Calculated properties

Formula, Space group, Case, Functional, Remark, ΔEf [eV]
InTi₃N₂, P6₃/mmc, "neutral Ti monovacancy (V(Ti)) (6-fold site), 48-atom cell, from the pure elements", OFR2, doubtful: it includes the strain energy of another functional's geometry, 3.22